* interface between tantalum(110) and bixbyite-type scandium oxide (110): r²SCAN+rVV10 (remark: this method failed a lab check: a work of adhesion's change between two substrates) work of separation 1.83 J/m², work of adhesion (at most twice the metal's surface energy) 1.83 J/m², contact angle 111 degrees
* NiSi(010)/Si(001) interface with Er substituted for Ni, sheet concentration of 1.69×10¹⁴ atoms/cm²: r²SCAN (remark: another sort of site lies lower; a lone dopant may differ; an idealized interface; this method failed its lab check) segregation energy (from the interior of NiSi) -2.06 eV, shift of the electron barrier (doped less clean) -0.17 eV
* Pt(001) on CaWO4(001) (scheelite structure): r²SCAN+rVV10 (remark: this method failed a lab check: a work of adhesion's change between two substrates) work of separation 0.78 J/m², work of adhesion (at most twice the metal's surface energy) 0.78 J/m², contact angle 133 degrees
* amorphous Zn0.6Y0.4O1.2 on AlGaAs2: dielectric-dependent PBE0 (remark: a learned potential made the glass; this method failed its lab check) calculated insulator gap 4.193 eV
* Ca5Ge3 contact to germanium(100): r²SCAN interface energy 0.13 J/m²
* zinc pyrovanadate (021)/copper(I) chloride (110) interface: r²SCAN+rVV10 work of separation 0.42 J/m², shortest distance across 2.03 Å, interface dipole 0.95 eV
* V2B3(010)/trititanium aluminide (10-10) interface: r²SCAN+rVV10 work of separation 4.90 J/m², shortest distance across 2.34 Å, contact potential -0.04 eV
* palladium(111) contact to 1L gallium(II) sulfide: r²SCAN+rVV10 with HSE06 band edges (remark: this method failed a lab check: a barrier's change between two contacts, against spectra) electron barrier 1.148 eV, hole barrier 2.126 eV
* Mg(0001) on B-ended MgB2(0001) (aluminium diboride structure): r²SCAN+rVV10 work of separation 4.03 J/m², work of adhesion (at most twice the metal's surface energy) 1.33 J/m², contact angle 0 degrees, spacing 1.63 Å
* Au3Zn contact to AlGaN2(000-1): r²SCAN interface energy 1.36 J/m²
* MgRh contact to silicon(100): r²SCAN with HSE06 band edges (remark: this method failed its lab check) electron barrier 0.54 eV, hole barrier 0.57 eV
* junction between Hg0.5625Mg0.4375Te and magnesium telluride, pseudomorphic on CdTe(110): HSE06 with spin–orbit coupling electron barrier from the first layer into the second 1.257 eV, hole barrier from the first layer into the second 0.672 eV, calculated first layer's gap 0.961 eV, calculated second layer's gap 2.891 eV
* junction between InAs0.0625P0.9375 and Cd0.875Mg0.125S0.8125Te0.1875, pseudomorphic on MgSe(110): HSE06 with spin–orbit coupling (remark: this method failed a lab check: barrier for electrons) electron barrier from the first layer into the second -0.016 eV
* tetragonal CdSiAs2 (cadmium silicon arsenide) in I-42d: HSE06 calculated band gap with spin-orbit coupling 1.47 eV; vs measured: band gap 1.55 eV (chalcopyrite, at Γ)
* CdV on amorphous Al2O3: r²SCAN with HSE06 band edges (remark: a learned potential made the glass; doubtful) hole barrier 4.49 eV
* chromia(01-12) on a zinc oxide (10-10) substrate: r²SCAN+rVV10 with HSE06 band edges valence offset (film less substrate) -0.14 eV, conduction offset (film less substrate) 1.88 eV
* vanadium monoboride (010)/yttrium sesquicarbide (100) interface: r²SCAN+rVV10 work of separation 3.12 J/m², shortest distance across 1.72 Å, contact potential 0.57 eV
* SiC2N4(110)/InGaP2(112) [zincblende (110)] interface: r²SCAN+rVV10 work of separation 0.03 J/m², shortest distance across 1.72 Å, interface dipole -0.09 eV
* aluminum phosphide (110)/zinc germanium nitride (010) interface: r²SCAN+rVV10 work of separation 1.78 J/m², shortest distance across 1.76 Å, interface dipole 0.35 eV
* R-3c TeO3(01-12) on F-43m GaP(110): r²SCAN+rVV10 with HSE06 band edges valence offset (film less substrate) -2.26 eV, conduction offset (film less substrate) -1.32 eV
* film of Ir3Nb on amorphous zirconia: r²SCAN with HSE06 band edges (remark: a learned potential made the glass; doubtful) hole barrier 3.401 eV
* IrSn contact to zinc telluride (110): r²SCAN with HSE06 band edges (remark: this method failed its lab check) electron barrier 1.23 eV, hole barrier 0.73 eV
* MoTeS/phosphorene bilayer: r²SCAN+rVV10 with HSE06 band edges electron barrier from the lower sheet into the upper -0.871 eV
* platinum silicide (101)/BST50(100) [perovskite (110)] stack: r²SCAN+rVV10 with HSE06 band edges (remark: this method failed a lab check: a barrier's change between two metals on one substrate) electron barrier 0.06 eV, hole barrier 3.24 eV